Computed values

Cs2KAu3Bi2 in R-3m by r2SCAN+rVV10 => bulk modulus B_0 20 GPa
C15 LaIr2 by GGA-PBE => bulk modulus B_0 175 GPa
LiGa3 in Pm-3m by r2SCAN meta-GGA => bulk modulus B_0 56 GPa
K3Sc4NbO10 in P1 by r2SCAN+rVV10 => bulk modulus B_0 82 GPa
cerium platinum silicide CePt2Si2 in #129 by r2SCAN meta-GGA => bulk modulus B_0 151 GPa
Hf-Cu-Sn compound HfCuSn in #194 by r2SCAN meta-GGA => bulk modulus B_0 111 GPa
O3-NaCoO2 in #166 by r2SCAN+rVV10 => bulk modulus B_0 164 GPa
OsO2 in P42/mnm by GGA-PBE => bulk modulus B_0 282 GPa
tetragonal TlSe by r2SCAN+rVV10 => bulk modulus B_0 31 GPa [lab value: bulk modulus 26.8 GPa (TlSe type (TlSe I), polycrystal, 298 K, high-pressure X-ray diffraction)]
Ti-Fe-Co compound TiFeCo2 in #225 by r2SCAN meta-GGA => bulk modulus B_0 180 GPa
Al3P3N8 in #166 by GGA-PBE => bulk modulus B_0 265 GPa
Sm3B4N in #166 by GGA-PBE => bulk modulus B_0 150 GPa